YScAsTe (R3m) by DFT (PBEsol) -> density of states within about 0.2 eV of the Fermi energy 0.527 states/eV per atom, ⟨vF⟩ 3.625 10⁵ m/s, Voigt–Reuss–Hill shear modulus 49.24 GPa, Hill-averaged Young's modulus 121.9 GPa, elastic stiffness c11 129.2 GPa, elastic stiffness c12 45.32 GPa
RhCuTe4 (P2/m), at 4 GPa by BLYP -> density of states within about 0.2 eV of the Fermi energy 0.426 states/eV per atom
α-tin, ε_biax = +3% in the (001) plane by WC -> density of states within about 0.2 eV of the Fermi energy 0.110 states/eV per atom
tetragonal BeZn2 (I4/mmm) by r2SCAN meta-GGA -> density of states within about 0.2 eV of the Fermi energy 0.234 states/eV per atom, Drude plasma energy ħω_p averaged over directions 8.855 eV, bare in-plane plasma frequency ωp,ab 9.131 eV, ħω_p,c 8.274 eV, orientationally averaged ρλ figure of merit 8.197 10⁻¹⁶ Ω m², (ρλ)_ab 7.689 10⁻¹⁶ Ω m²